Computed values

* Mn$_{3}$Ni$_{7}$Ge$_{2}$ (space group I4/mmm): r2SCAN density 8.46 g/cm³, energy above competing phases 26 meV/atom, cohesive energy 4.42 eV/atom, states at Fermi level 0.42 per eV per atom
* Ag2BeGeO4 (space group I-4): r2SCAN density 6.35 g/cm³, energy above competing phases 20 meV/atom, cohesive energy 4.55 eV/atom